Simulation summary

gamma-Ge3N4 (space group Fd-3m)
functional: LDA
remark: doubtful
relative energy vs. the I-43d polymorph: -27.40 meV atom⁻¹

gamma-Si3N4
functional: LDA
remark: doubtful: it includes the strain energy of another functional's geometry
relative energy vs. the I-43d polymorph: -12.03 meV atom⁻¹

hexagonal Si3P4 (space group P63/m)
functional: GGA-PBE
relative energy vs. the I-43d polymorph: 32.42 meV atom⁻¹